Computed values

formula	space group	case	theory	result
gamma-GeSe	P6_3mc, no. 186	for T = 600 K	r²SCAN+rVV10	median velocity of phonons carrying heat along the best-conducting direction 1.7 km/s; κ-weighted median phonon lifetime for transport along the most conductive direction 5.8 ps
norrishite (KLiMn2Si4O12)	-	for T = 600 K	r²SCAN+U	median group velocity vg of the heat carriers in the most thermally resistive direction 2.0 km/s; median relaxation time of heat-carrying phonons along the lowest-κ direction 4.2 ps
YbBi2O4Cl	P4/mmm, no. 123	for T = 600 K	DFT (r2SCAN)	median velocity of phonons carrying heat along the best-conducting direction 2.0 km/s; κ-weighted median phonon lifetime for transport along the most conductive direction 5.0 ps
I-Cu2MoS4	I-42m, no. 121	for T = 300 K	r²SCAN+rVV10	median velocity of phonons carrying heat along the best-conducting direction 2.1 km/s; κ-weighted median phonon lifetime for transport along the most conductive direction 14 ps
SiAsSe	Pnna	at 300 K	r²SCAN+rVV10	median velocity of phonons carrying heat along the best-conducting direction 2.1 km/s; κ-weighted median phonon lifetime for transport along the most conductive direction 31 ps
Cs3AuSi4	Pmmn, no. 59	for T = 300 K	DFT (r2SCAN)	median velocity of phonons carrying heat along the best-conducting direction 1.4 km/s; κ-weighted median phonon lifetime for transport along the most conductive direction 4.9 ps
monoclinic NaMnO2	-	for T = 600 K	r²SCAN+U	median group velocity vg of the heat carriers in the most thermally resistive direction 2.4 km/s; median relaxation time of heat-carrying phonons along the lowest-κ direction 2.5 ps
ZrSe2S	P2_1/m, no. 11	for T = 600 K	r²SCAN+rVV10	median group velocity vg of the heat carriers in the most thermally resistive direction 1.6 km/s; median relaxation time of heat-carrying phonons along the lowest-κ direction 46 ps